Computed values

Crystal, Space group, System, Method, Remark, Ionization potential [eV], experiment
rhombohedral lanthanum aluminate, -, "(11-20)-oriented surface, 5.4 Å thick", r2SCAN, -, 5.92, -
Ga3Al2P2As3, Imm2, "(100) surface, 8.0 Å film", PBE, -, 5.28, -
In3NP2, P3m1, "(11-20)-oriented surface, 5.9 Å thick", r2SCAN, -, 5.20, -
NiO2, -, "neutral O vacancy in a sheet, under -1.5% of biaxial strain in its plane, 36-atom cell", PBEsol+U, doubtful, 8.20, -
rock-salt AgCl, Fm-3m, "(001) surface, 16.8 Å film", HSE06, -, 6.57, AgCl (Fm-3m): ionisation energy 6 eV (photoemission threshold)
CdZn4SSe4, Imm2, "(100) surface, 6.1 Å film", PBE+D3, -, 5.82, -
trigonal tellurium, -, "(0001)-oriented surface, 6.0 Å thick", PBE, -, 5.63, Te (P3121): ionisation energy 4.9 eV (photoemission threshold)
CaFCl, P6_3/mmc, "(11-20)-oriented surface, 7.8 Å thick", HSE06@PBE, -, 8.29, -